Simulation summary

1. Gd2Mo3O12 (P-421m), (201) surface, ending in O (out of 3 O) over O, O, Gd, 2 O (out of 3 O) and O, from the bulk band edges: DFT-HSE06 ionization energy 8.81 eV
2. La(SO4)Cl (P21/c), (11-2) surface, ending in O over O, from the bulk band edges: DFT-r2SCAN ionization energy 8.17 eV
3. Bi6TeO12 (R-3, rhombohedral), (21-34)-oriented surface, terminated by 2 O, with 2 O and Bi6TeO4 beneath, from the bulk band edges: DFT-HSE06 ionization energy 6.43 eV
4. Cu(O2)F3 (P2/m, monoclinic), (001)-oriented surface, F-terminated, with CuF beneath, from the bulk band edges: DFT-HSE06 ionization energy 8.75 eV
5. β-NiC2O4, (011)-oriented surface, O-terminated, with O and C beneath, from the bulk band edges: DFT-HSE06 ionization energy 9.06 eV
6. Sr2Mg(BO3)2 (C2/m, monoclinic), (20-1)-oriented surface, terminated by O (out of BO), with B (out of BO) and Sr beneath, from the bulk band edges: DFT-r2SCAN ionization energy 7.01 eV
7. beta-K2Hg3Ge2S8, (10-1)-oriented surface, terminated by 2 S, with 2 S and Ge beneath, from the bulk band edges: r2SCAN+rVV10 ionization energy 5.75 eV
8. Ca3As2 (P-3m1, trigonal), (10-10)-oriented surface, terminated by a half layer of Ca, with CaAs beneath, from the bulk band edges: r2SCAN+rVV10 ionization energy 3.30 eV
9. LaZn2PN4 (I-42m, tetragonal), (101)-oriented surface, terminated by a half layer of La, with N beneath, from the bulk band edges: DFT-HSE06 ionization energy 3.33 eV
10. In3SbS6 (P21/m, monoclinic), (100)-oriented surface, In-terminated, with 2 S beneath, from the bulk band edges: DFT-HSE06 ionization energy 7.31 eV
11. Cu2CdSiTe2S2 (C2, monoclinic), (001)-oriented surface, terminated by a half layer of Cd, with Te beneath, from the bulk band edges: DFT-HSE06 ionization energy 5.15 eV
12. defect zinc-blende Si3P4, (100)-oriented surface, Si-terminated, with 2 P beneath, from the bulk band edges: DFT-HSE06 ionization energy 5.26 eV
13. Sr3NF3 (Pm-3m), (210) surface, ending in Sr2NF over SrF2, from the bulk band edges: DFT-HSE06 ionization energy 2.68 eV
14. Ca2FeO3Cl (P4/nmm), (100) surface, ending in Ca2FeO3Cl over Ca2FeO3Cl, from the bulk band edges: r2SCAN+U ionization energy 5.05 eV
15. CoSn2O5 (Cmcm, orthorhombic), (001)-oriented surface, CoO-terminated, with O beneath, from the bulk band edges: r2SCAN+U ionization energy 5.41 eV
16. AgHfO(PO4) (C2/c, monoclinic), (11-1)-oriented surface, Ag-terminated, with 2 O beneath, from the bulk band edges: DFT-r2SCAN ionization energy 7.01 eV
17. K2NiF4-type K2MnF4, (110)-oriented surface, terminated by a half layer of F, with K2MnF2 beneath, from the bulk band edges: DFT-HSE06 ionization energy 6.01 eV
18. YAB (YAl3(BO3)4) (R32, rhombohedral), (01-12)-oriented surface, O-terminated, with AlBO (out of YAlB2O2), O and O beneath, from the bulk band edges: DFT-HSE06 ionization energy 8.58 eV
19. GaAl3N4 (Cm, monoclinic), (10-1)-oriented surface, GaAlN2-terminated, with Al2N2 beneath, from the bulk band edges: DFT-HSE06 ionization energy 6.60 eV
20. La2SiO4Se (Pbcm, orthorhombic), (001)-oriented surface, terminated by a half layer of LaSe, with O beneath, from the bulk band edges: DFT-HSE06 ionization energy 4.64 eV
21. KAsF6 (R-3m, rhombohedral), (10-11)-oriented surface, terminated by a half layer of K, with 2 F beneath, from the bulk band edges: DFT-r2SCAN ionization energy 8.09 eV
22. Cs2H2SiP4O14 (P-1, triclinic), (001)-oriented surface, Cs-terminated, with O and O beneath, from the bulk band edges: DFT-HSE06 ionization energy 7.17 eV
23. BaSnSiSe4 (P21/m, monoclinic), (100)-oriented surface, terminated by 2 Se, with Si beneath, from the bulk band edges: r2SCAN+rVV10 ionization energy 5.47 eV
24. Ba3TiS5 (I4/mcm, tetragonal), (110)-oriented surface, Ba-terminated, with 2 S beneath, from the bulk band edges: r2SCAN+rVV10 ionization energy 4.46 eV